[r2SCAN-L] TiTaRu2Si4 (P4mm): volume = 14.8 Å3/atom
[DD-r2SCANH] C18H22Al2O4Se2 (P-1, #2): calculated band gap = 6.70 eV
[r2SCAN] NbGaF3 (Pm-3m) (remark: doubtful: a missing or small moment may come from starting with too little spin, or none): N(E) within ~0.4 eV of EF = 1.132 states/eV per atom
[PBEsol] Cr3PtN (P-4m2, #115): N(E) within ~0.4 eV of EF = 1.042 states/eV per atom, maximum spin magnetic moment on a single atom = 1.145 μB, spin-orbit-induced magnetic anisotropy energy (positive for an easy axis) = 0.057 meV per atom, magneto-crystalline anisotropy energy (MAE) per volume (positive values favour an easy axis) = 0.823 MJ/m³, orbital magnetic moment of the most magnetic element = 0.014 μB
[LDA] PNO2F6 (C2/m, #12), at 2 GPa: volume = 9.5 Å3/atom
[PBEsol] Sc2InS (R3m, #160): N(E) within ~0.2 eV of EF = 0.547 states/eV per atom, average Fermi velocity = 3.599 10⁵ m/s
[DD-RSH-CAM] Ba2InO3Br (P4/nmm): calculated band gap = 4.24 eV
[LDA] CoNi2Si6 (I4/mmm, #139): N(E) within ~0.2 eV of EF = 0.156 states/eV per atom